Calculated properties

WCr (space group Pm-3m, no. 221) by vdW-DF-cx (remark: doubtful: it includes the strain energy of another functional's geometry) => enthalpy of mixing ΔH_mix with respect to pure Im-3m chromium and Im-3m tungsten 28.50 meV/atom